LiO4I in No. 88, two-dimensional crystal, 4L by PBE+D3(BJ) (remark: doubtful) => directionally averaged hole effective mass (harmonic mean) 3.673 m_0
Bi4SeS4Te in No. 8 by PBE+D3(BJ) => directionally averaged hole effective mass (harmonic mean) 0.233 m_0, enthalpy of mixing ΔH_mix from the C2/m end members Bi4Se5Te and Bi4S5Te 3.578 meV atom⁻¹